{"compound": "β-Ga2O3(010), fluorinated to 2.9 nm⁻² terminal and 8.7 nm⁻² bridging F", "system": "surface Ga atom (bonded to 3 F and 3 O; 1.5 Å below the adsorbate-free surface's top heavy atom) beside reacted HfCl4 (split into Cl3Hf (on F and Ga) and Cl (on Ga)), coverage 0.73 per nm²", "method": "r2SCAN ΔSCF on r2SCAN+rVV10 geometries", "remark": "its lab check passed, but had no case like this; the surface is metastable, as it has a lower form; its calibration, in a metal, may not carry over; other products may be lower", "core-level Ga 2p3/2 binding energy (from the vacuum level of the adsorbate-free surface, calibrated to one measured line) [eV]": 1124.39}
{"compound": "pristine tantalum (110) substrate", "system": "Ga atom (in CH3Ga; bonded to C, and to 3 Ta of the surface) of reacted GaMe3 (split into CH3Ga (on Ta) and 2 × CH3 (on Ta)), coverage 0.81 per nm²", "method": "r2SCAN ΔSCF on r2SCAN+rVV10 geometries", "remark": "its lab check passed, but had no case like this; its calibration, in a metal, may not carry over; other products may be lower", "core-level Ga 2p3/2 binding energy (from the Fermi level, calibrated to one measured line) [eV]": 1115.97}